Calculated properties

Task: estimate the r²SCAN + spin-orbit coupling result for C14H15Cl2N3Zn (P-1).
Answer: spin-orbit-induced spin splitting in the valence band 0.00 meV, VB spin-splitting coefficient α 0.00 eV Å, CB spin splitting 0.00 meV and spin-splitting strength α in the conduction band 0.00 eV Å

Task: estimate the r²SCAN + spin-orbit coupling result for rhombohedral LiYSeS (R3m).
Answer: spin-orbit-induced spin splitting in the valence band 19 meV and CB spin splitting 0.00 meV

Q: What does r²SCAN + spin-orbit coupling give for tetragonal SrPd₂S₃ (P4₁2₁2)?
A: The spin-orbit-induced spin splitting in the valence band is 0.00 meV and the CB spin splitting is 0.00 meV.

Q: What does r²SCAN + spin-orbit coupling give for monoclinic BaCa₅As₄ (C2/m)?
A: The spin-orbit-induced spin splitting in the valence band is 0.00 meV, the VB spin-splitting coefficient α is 0.00 eV Å, the CB spin splitting is 0.00 meV and the spin-splitting strength α in the conduction band is 0.00 eV Å.

Q: What does r²SCAN + spin-orbit coupling give for monoclinic K₄P₄O₈N₄H₄·4H₂O (P2₁/c)?
A: The spin-orbit-induced spin splitting in the valence band is 0.00 meV, the VB spin-splitting coefficient α is 0.00 eV Å, the CB spin splitting is 0.00 meV and the spin-splitting strength α in the conduction band is 0.00 eV Å.

Task: estimate the r²SCAN + spin-orbit coupling result for monoclinic InNF (C2/m).
Answer: spin-orbit-induced spin splitting in the valence band 0.00 meV, VB spin-splitting coefficient α 0.00 eV Å, CB spin splitting 0.00 meV and spin-splitting strength α in the conduction band 0.00 eV Å

Q: What does r²SCAN + spin-orbit coupling give for FrBiS2 (R-3m)?
A: The spin-orbit-induced spin splitting in the valence band is 0.00 meV, the VB spin-splitting coefficient α is 0.00 eV Å, the CB spin splitting is 0.00 meV and the spin-splitting strength α in the conduction band is 0.00 eV Å.

Q: What does r²SCAN + spin-orbit coupling give for cubic La₃As₅O₁₂ (I4̄3m)?
A: The spin-orbit-induced spin splitting in the valence band is 0.00 meV and the CB spin splitting is 0.00 meV.

Q: What does r²SCAN + spin-orbit coupling give for SrZnAsI (R-3m)?
A: The spin-orbit-induced spin splitting in the valence band is 0.00 meV, the VB spin-splitting coefficient α is 0.00 eV Å, the CB spin splitting is 0.00 meV and the spin-splitting strength α in the conduction band is 0.00 eV Å.

Q: What does r²SCAN + spin-orbit coupling give for Tl5YF8 (I-4)?
A: The spin-orbit-induced spin splitting in the valence band is 0.00 meV and the CB spin splitting is 27 meV.

Task: estimate the r²SCAN + spin-orbit coupling result for monoclinic Sr₃Y₂UN₆ (C2/m).
Answer: spin-orbit-induced spin splitting in the valence band 0.00 meV, VB spin-splitting coefficient α 0.00 eV Å, CB spin splitting 0.00 meV and spin-splitting strength α in the conduction band 0.00 eV Å

Q: What does r²SCAN + spin-orbit coupling give for cubic K₂LiInF₆ (Fm3̄m)?
A: The spin-orbit-induced spin splitting in the valence band is 0.00 meV, the VB spin-splitting coefficient α is 0.00 eV Å, the CB spin splitting is 0.00 meV and the spin-splitting strength α in the conduction band is 0.00 eV Å.

Q: What does r²SCAN + spin-orbit coupling give for NZP-type RbHf₂(PO₄)₃?
A: The spin-orbit-induced spin splitting in the valence band is 0.00 meV, the VB spin-splitting coefficient α is 0.00 eV Å, the CB spin splitting is 0.00 meV and the spin-splitting strength α in the conduction band is 0.00 eV Å.

Q: What does r²SCAN + spin-orbit coupling give for monoclinic Rb₃SiS₃ (C2/m)?
A: The spin-orbit-induced spin splitting in the valence band is 0.00 meV, the VB spin-splitting coefficient α is 0.00 eV Å, the CB spin splitting is 0.00 meV and the spin-splitting strength α in the conduction band is 0.00 eV Å.

Q: What does r²SCAN + spin-orbit coupling give for trigonal RbMgAsI₆ (P312)?
A: The spin-orbit-induced spin splitting in the valence band is 180 meV and the CB spin splitting is 84 meV.

Q: What does r²SCAN + spin-orbit coupling give for triclinic C₁₆H₁₇ClN₂O₃ (P1̄)?
A: The spin-orbit-induced spin splitting in the valence band is 0.00 meV, the VB spin-splitting coefficient α is 0.00 eV Å, the CB spin splitting is 0.00 meV and the spin-splitting strength α in the conduction band is 0.00 eV Å.